Simulation summary

crystal & space group & theory & maximum on-site magnetic moment [μ_B] & volume magnetization μ$_{0M}$ [T] & E(lowest non-FM order) − E(FM) [meV per magnetic atom] \\
\hline
MoF$_4$ & No. 43 & r2SCAN+U & 0.99 & 0.00 & -21 \\